Calculated properties

monoclinic MgTi2O2(PO4)2 [P21/c]; r²SCAN; mean phonon frequency ⟨ω⟩ for Mg atoms: 325 cm^-1; mean phonon frequency ⟨ω⟩ for Ti atoms: 344 cm^-1; mean phonon frequency ⟨ω⟩ for P atoms: 651 cm^-1; mean phonon frequency ⟨ω⟩ for O atoms: 505 cm^-1
TlScS2 [P63/mmc]; r²SCAN; nearest-neighbour Sc–S distance: 2.60 angstrom; nearest-neighbour Tl–S distance: 3.19 angstrom